Computed values

| Crystal | Space group | System | Method | Remark | Result | measured |
|---|---|---|---|---|---|---|
| CsVSe2 | C2/c | - | GGA-PBEsol | - | heat of formation -0.94 eV/atom | - |
| ordered In0.2Ga0.8As0.4Sb0.6 | No. 8 | P at the Sb position (P_Sb) (next to 4 Ga), 1 of 9 replaced | r²SCAN+D4 | - | substitutional energy -0.34 eV | - |
| ordered In0.25Al0.75N | No. 160 | (11-20)-oriented surface, 6.4 Å thick film | MVS | - | electron affinity 3.43 eV | - |
| MgSm2IrO6 | No. 14 | - | GGA-PBEsol | doubtful | V/N 11.7 Å^3/atom | - |
| LaRhNiSi2 | No. 129 | (1 0 0)-oriented surface, 8.2 Å thick film | vdW-DF-cx | - | density of states N(E) averaged over approximately E_F ± 0.2 eV 0.700 states/eV per atom | - |
| MgPb6S7 | No. 2 | - | AM05 | - | calculated max. energy gap near E_F 0.766 eV; calculated occupied-unoccupied gap 0.766 eV | - |
| Sr2LaFe3O9 | No. 164 | - | LDA+U | - | density of states N(E) averaged over approximately E_F ± 0.4 eV 0.114 states/eV per atom; spin polarisation in the vicinity of the Fermi level 90.22 %; largest on-site spin moment 3.853 μB | Sr2LaFe3O9 (phase not stated): ordered moment 2.8 μB (for Fe, Fe5+ site, charge-ordered state, approximate, neutron diffraction) |
| PtSbSe | No. 198 | - | MACE-MPA-0 (machine-learned potential) | - | V/N 21.5 Å^3/atom | - |
| ordered Cs0.5Rb0.5Na2As0.75P0.25 | No. 42 | - | rMS-RPBEl | - | m_e* 0.15 m_0 | - |
| BaNi2P2O8 | No. 148 | - | GGA-PBEsol | not the ground state | lattice parameter a 4.772 Å; length of lattice vector c 23.22 Å | a = 4.81, c = 23.22 Å (4.2 K) |
| Sc3HfAl8 | No. 156 | neutral C at an interstitial site (C_i), supercell of 36 atoms | r²SCAN+SOC | - | density of states N(E) averaged over approximately E_F ± 0.4 eV 0.443 states/eV per atom | - |
| ZrV2 | No. 194 | (10-10)-oriented surface, 8.9 Å thick film | GGA-PBEsol | - | calculated electronic band gap 0.00 eV | bulk ZrV2 (Fd-3m): band gap 0 eV (a metal, no gap) |
| Th2S2SeH2 | No. 166 | two-dimensional structure, 2L | HSE06+D3(BJ) | - | electron affinity 4.23 eV | - |
| MgYAgCu | No. 216 | neutral Ag monovacancy (V_Ag), supercell size: 32 atoms, reference: pure elements | r²SCAN+SOC | - | defect formation energy 0.66 eV | - |
| ordered In0.5Ga0.5N | - | (100) surface slab, ~8 Å thick ({11-20} of the parent hexagonal lattice), outermost In replaced by Y | HSE06 | - | ionization potential 4.39 eV | - |
| ordered K2Na0.5Li0.5BP2 | No. 8 | - | AM05 | - | calculated electronic band gap 1.80 eV | - |
| ScRh2Pt | No. 123 | - | SevenNet-0 (machine-learned potential) | - | elastic stiffness c44 47.45 GPa; polycrystalline Poisson's ratio ν (Hill average) 0.379 | - |
| V3C | No. 63 | Si at the C position (Si_C), 1 of 6 replaced | r²SCAN | - | density of states N(E) averaged over approximately E_F ± 0.4 eV 0.569 states/eV per atom | - |
| Ga2SiSe | No. 122 | - | r²SCAN+rVV10 | - | V/N 22.9 Å^3/atom | - |
| K2LaBiSe4 | P2/m | - | SevenNet-0 (machine-learned potential) | - | Debye characteristic temperature from elastic data 180.9 K | - |
| Y2PdAs2 | P63mc | Ni substituting for Pd, 1 in 8 | r²SCAN | - | substitutional energy 0.35 eV | - |
| ordered In0.5Al0.5P0.5As0.5 | No. 8 | (0 1 0)-oriented surface, 4.1 Å thick film | sX-LDA | - | calculated electronic band gap 2.28 eV | - |
| L10 VRh | - | - | PBEsol+DMFT | - | largest persistent d-electron local moment in the paramagnet 0.376 μB; maximum equal-time d-shell moment 1.921 μB | - |
| La2Co3NiSi4 | No. 21 | Al at the Co position (Al_Co) (site 1 of 3), 1 of 9 replaced | GGA-PBEsol | - | density of states N(E) averaged over approximately E_F ± 0.4 eV 0.763 states/eV per atom; spin polarisation in the vicinity of the Fermi level -0.84 %; net μ_spin per cell 3.852 μB; largest on-site spin moment 0.666 μB | - |
| Mg4Pd2Sn5 | No. 10 | neutral Mg interstitial (Mg_i), supercell of 33 atoms | r²SCAN | - | density of states N(E) averaged over approximately E_F ± 0.4 eV 0.363 states/eV per atom | - |
| Mg14MnGa | No. 187 | neutral Mn-on-Mg antisite (Mn_Mg) (next to 12 Mg), supercell size: 48 atoms, reference: pure elements | GGA-PBEsol | - | defect formation energy 0.87 eV | - |
| CrAg8 | No. 139 | (0 0 1)-oriented surface, 6.1 Å thick film | HSE06 | - | total magnetic moment per atom 0.53 Bohr magnetons per atom | - |
| K2S3 (dipotassium trisulfide) | No. 36 | (1 0 0)-oriented surface, 10.8 Å thick film | HSE06 | - | calculated electronic band gap 2.56 eV | - |
| ReB2-type RuB2 | P63/mmc | (10-10) surface, 5.0 Å film | r²SCAN | - | surface energy per unit area 2.36 J/m² | - |
| Al4Si | No. 87 | (1 1 0)-oriented surface, 13.2 Å thick film | LDA | doubtful: it includes the strain energy of another functional's geometry | surface energy per unit area 1.14 J/m² | - |
| Ti4Fe2Ir4Pd2Zn3Ga | No. 42 | - | r²SCAN | - | heat of formation -0.60 eV/atom | - |
| MgTiN2 | No. 166 | (11-20)-oriented surface, 10.5 Å thick film | LDA | - | calculated electronic band gap 0.52 eV | - |